{"compound": "monoclinic ZrO2", "space_group": "P21/c", "system": "interstitial hydrogen atom complexed with a nitrogen dopant on an oxygen site, charge -1, spin 1/2, on the O site with 3 Zr at a mean 2.09 Å, about C1 symmetry, nucleus: Zr with 7 O at 2.09 to 2.27 Å, 3.3 Å from the atom with the most spin", "method": "PBEsol on HSE06 geometries", "remark": "not checked against measurements; this charge is never the stable one", "quadrupole interaction constant eQV_zz/h for zirconium-91 [MHz]": -15.9}
{"compound": "HfZrO4", "space_group": "P21", "system": "carbon dopant on a zirconium site, ordered alloy, chemical potentials referenced to the elemental phases", "method": "rev-vdW-DF2 with HSE06 band edges", "remark": "not checked against measurements", "formation energy for EF in the middle of the band gap [eV]": 8.81, "equilibrium charge state for a mid-gap Fermi level [e]": 0.00}
{"compound": "β-Si3N4(0001) covered with NH2 (6.0 nm⁻²) and NH (6.0 nm⁻²)", "system": "band of the symmetric N-H stretch of weakly hydrogen-bonded NH2 bonded to Si (one mode per cell) at the reacting site after the step N-MoCl4* + NH3 → N-MoCl3(NH2)* + HCl (earlier: MoCl5 binds at N-H and loses Cl as HCl; one surface proton had also moved), slab model with a cell area of 1.5 nm²", "method": "r2SCAN+rVV10", "remark": "the product may have lower forms", "mean internuclear distance r of the bonds taking part in the stretch [Å]": 1.014, "Cartesian force constant of the bonded pair projected onto the bond axis [eV/Å²]": 41.1, "H-bond contact distance between H and N [Å]": 2.22}
{"compound": "reaction Ir(EtCp)(chd)* → Ir(chd)* + (EtCp)* on Ir(211)", "system": "chd: 1,3-cyclohexadiene", "method": "r2SCAN+rVV10//rev-vdW-DF2", "remark": "this method puts whole depositions too far uphill", "surface reaction energy ΔE, each adsorbate in its own cell [eV]": -1.47}
{"compound": "amorphous Al2O3 surface with an OH density of 7.2 nm⁻²", "system": "reaction [C8H17S]* + MoO2Cl2 → Cl* + [C8H17S]MoO2Cl at a full inhibitor layer of 1-octanethiol (bound by OctSH + OH* → C8H17S* + H2O; 4.5 per nm²), in-plane cell area 1.11 nm², pressure of the gas 10 Pa", "method": "transition-state theory on optB88-vdW//r2SCAN+rVV10", "remark": "not checked against measurements; one patch of a glass that a learned potential made; the slab has a lower form; with estimated vibrations", "Arrhenius activation energy for product desorption into the gas phase at 400 °C [eV]": 1.44, "lg(k_des/s⁻¹) for gaseous product desorption, T = 400 °C": 8.6}
{"compound": "amorphous Al2O3/bixbyite In2O3(001) heterostructure containing a near-interface Ti_In center with extra H", "system": "3.7 Å deep in bixbyite-phase In2O3, relative to interface 1", "method": "TASK", "remark": "one site in one model; shallow levels aren't counted", "energetically favored defect charge across the full bandgap of bixbyite In2O3 [e]": 2}
{"compound": "interstitial H2 molecule in amorphous In-Ga-Zn oxide (In:Ga:Zn = 2:1:1)", "method": "HSE06 (relaxed in HSE06)", "remark": "a learned potential made the glass; not checked against measurements", "standard deviation over void-adjacent sites of the lowest single-step barrier for H2 dissociation into a metal-bound H and a hydroxyl in charge state 0 [eV]": 0.18, "σ(min. single-hop Ea) over void-adjacent sites (H2 migration, q = 0) [eV]": 0.32}
{"compound": "layered hexagonal (held flat) AlN with In on 8.33% of the cation sites, with the dopants filling whole columns along c", "system": "stress-free, Al44In4N48 cell", "method": "LDA", "remark": "not checked against measurements", "a lattice parameter [Å]": 3.307, "c-axis length [Å]": 4.208}
{"compound": "pair of neutral N and Sr atoms in vacuum", "system": "lowest electronic state found, relative to the separated-atom limit", "method": "scalar-relativistic MP2", "remark": "not checked against measurements", "interaction energy ΔE_int at 0.45 Å [eV]": 780.9, "interaction energy ΔE_int at 0.5 Å [eV]": 581.0, "interaction energy ΔE_int at 0.6 Å [eV]": 340.4, "interaction energy ΔE_int at 0.7 Å [eV]": 204.5, "interaction energy ΔE_int at 0.8 Å [eV]": 121.6, "interaction energy ΔE_int at 0.9 Å [eV]": 71.90}
{"compound": "aqueous InCl2(H2O)-SbH2 + OH⁻ reaction (In–Sb cleavage, InSb cluster model)", "system": "microsolvated by 3 additional H2O, c(etchant) = 1 mol/L, bond hydrolysis", "method": "PBE0-D3(BJ)/SMD//B3LYP-D4", "remark": "this method missed its lab check; the change with temperature is unreliable; the metal has fewer neighbors than in many solids, so may react far more easily than its film; the metal may hold too few waters; ωB97M-V's barriers on metals are below measured ones", "common logarithm of the transition-state theory (TST) rate per bond per second in 1 molar etchant at 80 °C": -6.1}
{"compound": "perovskite compound CaTiO3", "system": "epitaxial (001) film, misfit strain -2%, Pm symmetry, a ≤ b in pseudocubic notation", "method": "PBEsol", "remark": "not checked against measurements", "average Ti polar off-centering along a [Å]": 0.002, "average Ti polar off-centering along b [Å]": 0.000, "polar displacement parallel to c averaged over titanium sites [Å]": 0.104}
{"compound": "CH3C(CH)C(CH2)CH3 adsorbed on Ru(10-11)", "method": "rev-vdW-DF2", "total net Bader charge summed over the adsorbate atoms [e]": -0.67, "ΔΦ_ads at an area of 0.93 nm² per adsorbate [eV]": -0.93, "top harmonic vibrational frequency of the adsorbed species [cm-1]": 3018}
{"compound": "gaseous Pt(C2H4)(CO)3", "system": "name: tricarbonyl(ethylene)platinum", "method": "r2SCAN-D4//ωB97X-D3(BJ)", "remark": "not checked against measurements", "vertical ionization potential [eV]": 8.58, "AIE [eV]": 7.83, "adiabatic EA with the anion optimized to a complex of weakly interacting fragments [eV]": 1.34, "anion vertical detachment energy (anion consists of loosely bound fragments) [eV]": 1.70}
{"compound": "amorphous Si36N22C28H54 (SiCN:H, [H] = 39 at.%)", "system": "one Xe atom, saddle point at a single cell's diffusion bottleneck, whose center is 1.57 Å from the closest atom of the guest-free glass, closest contact d(Xe–H) = 2.81 Å", "method": "r2SCAN+rVV10", "remark": "the glass is a bond-switching model", "ω_harm of the guest (highest mode, fixed host) [cm-1]": 90, "2nd highest harmonic normal-mode frequency of the gas species with the glass network fixed [cm-1]": 60}
{"compound": "low-density a-InGaZnO4 model with ρ = 5.24 g·cm⁻³", "system": "O atom (bonded to 3 In and 1 Zn; 2.71 Å from the defect) at an O vacancy holding one H (charge -1; as H on metal; the missing O was bonded to 2 In and 2 Zn; nearest metals In at 1.5 Å, In at 2.1 Å, Zn at 2.5 Å, Zn at 2.6 Å and Ga at 3.9 Å)", "method": "HSE06 on r2SCAN geometries", "remark": "such values missed their lab check; a learned potential made the glass; metals trap two of the electrons, and in HSE06 such forms are almost never as stable as charge +1", "¹⁷O quadrupolar coupling constant C_Q [MHz]": -2.51}
{"compound": "alpha-quartz SiO2", "space_group": "P3221", "system": "boron dopant on a silicon site, overall spin moment 1 μB when the defect charge is 0, 0 μB when it is -1", "method": "r2SCAN", "remark": "one vibration describes it poorly; such values missed their lab check", "SHR in charge state 0, from the geometry of charge state -1": 11, "effective vibrational energy ħΩ of the charge 0 state along the 0/-1 configuration coordinate [meV]": 27, "SHR in charge state -1, from the geometry of charge state 0": 34, "effective vibrational energy ħΩ of the charge -1 state along the 0/-1 configuration coordinate [meV]": 66, "0 K emission peak width (FWHM) for capture of a CBM electron by the 0 charge state [eV]": 0.61}
{"compound": "amorphous indium gallium zinc oxide with an atomic ratio of In:Ga:Zn = 1:4:1", "system": "O atom (bonded to 2 In and 2 Ga; to 1 In and 2 Ga without the defect; 2.44 Å from the defect) at interstitial H (charge -1; as H on metal; nearest metals Ga at 1.6 Å, Ga at 2.2 Å, Ga at 3.2 Å, Ga at 3.3 Å and In at 3.4 Å)", "method": "HSE06 on r2SCAN geometries", "remark": "such values missed their lab check; a learned potential made the glass; usually not the lowest form at this charge; includes a lasting rearrangement of the glass", "¹⁷O quadrupolar coupling constant C_Q [MHz]": 3.25}
{"compound": "bare Cu(111)", "system": "inhibitor layer of pentanenitrile (bound by BuCN → C5H8N* + ½ H2), 1.48 nm² cell", "method": "RPBE//r2SCAN+rVV10", "remark": "r2SCAN+rVV10 missed its lab check on layers' densities and losses; the full layer is unfavourable at 200 °C and 100 Pa; this layer may not form", "ΔE_rxn per added molecule, 5.4 → 6.1 nm⁻² [eV]": 1.45, "ΔE_rxn per added molecule, 6.1 → 6.7 nm⁻² [eV]": 4.33}
{"compound": "an N dangling bond (backed by two Si) near the interface of Si3N4 on Si(001)", "system": "4.4 Å into the amorphous Si3N4 from interface 1, total charge 0, reaction: N• + H2 → N-H + H", "method": "HSE06 + transition-state theory with a kT/h prefactor", "remark": "one path at one site in one model; the products have a lower arrangement; not checked against measurements", "log10(k_rev/s⁻¹) with zero-point energy correction at 125 °C": 7.3, "log10(k_rev/s⁻¹) with zero-point energy correction at 400 °C": 9.8}
{"compound": "polar orthorhombic (Pca21) Hf0.5Zr0.5O2 with Ce on 6.25% of the cation sites", "system": "(111) film at -2% biaxial strain, one quasi-random Hf15Zr15Ce2O64 cell", "method": "LDA", "remark": "not checked against measurements", "a lattice parameter [Å]": 5.162, "cell length b [Å]": 4.997, "c-axis length [Å]": 5.019}
{"compound": "Sn-substitutional In in freestanding ML 1T-SnSe2", "method": "rev-vdW-DF2", "remark": "such values missed their lab check", "E(+/-) - E_VBM [eV]": 0.25, "E_CBM - E(+/-) [eV]": 0.46, "absolute (+1/-1) transition level (vacuum level = 0) [eV]": -5.93}
{"compound": "amorphous indium gallium zinc oxide with an atomic ratio of In:Ga:Zn = 4:2:3", "system": "O atom (bonded to 1 In and 3 Zn at 1.97 to 2.14 Å), quenched structure 6, no defects", "method": "r2SCAN", "remark": "such values missed their lab check; a learned potential made the glass", "¹⁷O quadrupolar coupling constant C_Q [MHz]": 2.53, "electric-field-gradient (EFG) asymmetry η": 0.82}
{"compound": "Cl substituting for Ni at the Σ11 (113)[1-10] symmetric tilt grain boundary in fluorite NiSi2", "system": "one solute atom per 0.72 nm²", "method": "RPBE", "remark": "not checked against measurements", "free-surface minus interface segregation energy per solute atom (Rice-Wang, negative = embrittling), with the most stable site on either fracture surface [eV]": -3.28}
{"compound": "(2×1) structure of the clean Si0.75Ge0.25(001) surface", "system": "reaction AsH3(g) → AsH2* + H* (dissociative adsorption) at the two atoms of one dimer (bare Si and bare Si), 2.41 nm² simulation cell", "method": "transition-state theory on HSE06-D3(BJ)//r2SCAN+rVV10", "remark": "r2SCAN+rVV10 missed its lab check on barriers; one random arrangement of the alloy", "lg(r/s⁻¹) per free surface site, gas → TS, 1 Torr, 800 °C": 4.6, "lg(r/s⁻¹) per free surface site, gas → TS, 1 Torr, 1000 °C": 4.3, "log10 of the rate coefficient in s⁻¹ for crossing the barrier out of the adsorbed state at 400 °C": 7.9, "log10 of the rate coefficient in s⁻¹ for crossing the barrier out of the adsorbed state at 600 °C": 9.0, "log10 of the rate coefficient in s⁻¹ for crossing the barrier out of the adsorbed state at 800 °C": 9.7, "log10 of the rate coefficient in s⁻¹ for crossing the barrier out of the adsorbed state at 1000 °C": 10.2}
{"compound": "Ge cluster model GeH2(GeH3)-GeH3 undergoing Ge-Ge oxidation by HO2⁻ in water", "system": "single-step oxidation in 1 M etchant, 3 extra water molecules treated explicitly", "method": "ωB97M-V/C-PCM//B3LYP-D4", "remark": "this method missed its lab check; probably too high, as this functional overestimates saddles with a long O-O bond", "Gibbs energy of the transition state relative to the separated reactants (2 Ge-O bonds form, Ge-Ge breaks, O-O breaks and H transfer, 25 °C) [kJ/mol]": 113.5}
{"compound": "Si-Si bond cleavage in Si(SiH3)(OH)2-SiH3 (a cluster model of silicon) by F⁻ in aqueous solution", "system": "3 extra explicit H2O, [etchant] = 1 M, associative pathway", "method": "ωB97M-V/SMD//B3LYP-D4", "remark": "this method missed its lab check", "ΔG(separated reactants → reactant complex) at 25 °C [kJ/mol]": 16.5, "Gibbs free energy of the first transition state (Si-F bond formation) relative to the separated reactants at 25 °C [kJ/mol]": 39.1, "free-energy difference at 25 °C (first intermediate, an adduct, minus separated reactants) [kJ/mol]": 26.0, "free energy of the second transition state (Si–Si bond breaking) with respect to the isolated reactants at 25 °C [kJ/mol]": 42.4, "Gibbs free energy of the second intermediate (bond cleaved, new group on the central atom) relative to the separated reactants at 25 °C [kJ/mol]": 21.9, "Gibbs energy ΔG of transition state 3 (hydrogen transfer step) with respect to infinitely separated reactants at 25 °C [kJ/mol]": 24.2}
{"compound": "pair of neutral B and Si atoms in vacuum", "system": "lowest state identified, atoms colliding head-on, vs. initial relative kinetic energy", "method": "scalar-relativistic MP2", "remark": "not checked against measurements; less sure, as one determinant describes the pair poorly", "turning-point distance for a collision energy of 1 eV [Å]": 1.423, "turning-point distance for a collision energy of 3 eV [Å]": 1.350}
{"compound": "elementary step CHC* → C2* + H* on O-covered Mo(110) with 14.3 preadsorbed O atoms per nm²", "system": "periodic surface cell of 1.12 square nanometres", "method": "RPBE//rev-vdW-DF2", "remark": "the surface itself rearranges; the layer rearranges into a higher form than its reference, and a lower one may exist; an adsorbed atom has sunk below the surface; the search may have missed a lower arrangement of the layer; no saddle, and the path may rise further", "energy of the highest point on the proposed reaction path with respect to the isolated adsorbed products [eV]": 1.92}
{"compound": "gaseous Re(OH)3", "system": "name: trihydroxorhenium", "method": "B2GP-PLYP-D3(BJ)//ωB97X-D3(BJ)", "remark": "not checked against measurements; a ground state's spin is unsure", "AIE [eV]": 7.53}
{"compound": "clean Cu2O(111) surface", "system": "ordered monolayer of the carboxylic acid C11H5F17O2 (R-COOH → RCOO* + H*, R = 1H,1H,2H,2H-perfluorodecyl, H* on a surface anion)", "method": "rev-vdW-DF2", "remark": "not checked against measurements; a non-stoichiometric surface may be more stable; a small difference, which magnifies errors; at one density or more, protons moved, so the layer isn't quite the equation's product; at one density or more, includes a rearrangement of the surface; at one density or more, the reference surface relaxed to a lower form", "energy change per molecule added on taking the packing density from 1.61 to 2.15 per nm² (negative if energy is released) [eV]": -2.1}
{"compound": "non-crystalline In2O3", "system": "O atom (bonded to 4 In; 3.52 Å from the defect) at an O vacancy (charge +2; the missing O was bonded to 4 In; nearest metals In at 2.1 Å, In at 2.2 Å, In at 2.3 Å, In at 2.7 Å and In at 3.5 Å)", "method": "r2SCAN", "remark": "not checked against measurements; a learned potential made the glass; the structure isn't a minimum in HSE06; includes a lasting rearrangement of the glass; without the cell's charged background, about 0.2 eV higher per unit of positive charge; with the core hole its sign may differ", "initial-state chemical shift of the O 1s binding energy from its mean in the defect-free film [eV]": 0.60, "initial-state contribution to the O 1s binding energy shift, referenced to the same atom with no defect present [eV]": 0.30}
{"compound": "pre-reaction complex of the gas-phase reaction MoOCl4 + SiH3OH → MoO(OSiH3)Cl3 + HCl", "system": "singlet; second reactant: a molecular model of a lone silanol, in its smallest model; surface modeled: silica", "method": "ωB97X-D3(BJ)", "ΔS(298 K, 1 bar) relative to separated reactants [J/(mol K)]": -151.9, "Hirshfeld fragment charge (first reactant) [e]": -0.07}